Computed values

crystal & symmetry & theory & calculated band-gap energy [eV] \\
\hline
tetragonal Nb$_{5}$Cu$_{2}$ & I4/mmm & HSE06 & 0.00 \\